SiHCl$_{3}$ on clean NiSi(010) (Pnma setting, b the shortest axis) (molecularly adsorbed at 0.89 per nm²) was studied in rev-vdW-DF2 (remark: may include a relaxation of the slab itself; the thin slab distorts; the surface is metastable, as it has a lower form; at best metastable, as a reacted form is lower in r2SCAN+rVV10), where its shortest bond from adsorbate Cl to surface Ni equals 2.29 Å.
Within r2SCAN+rVV10, chlorine atom adsorbed on the clean (110) facet of NiAl (surface concentration 1.08E14 cm-2) is found to have a shortest bond from adsorbate Cl to surface Ni of 2.46 Å and a shortest bond from adsorbate Cl to surface Al of 2.31 Å.
BCl$_{2}$_ads on nickel (111) was studied in rev-vdW-DF2, where its shortest bond from adsorbate Cl to surface Ni equals 2.51 Å, its shortest bond from adsorbate B to surface Ni equals 1.98 Å and its Cl-B bond length within the adsorbate equals 1.84 Å.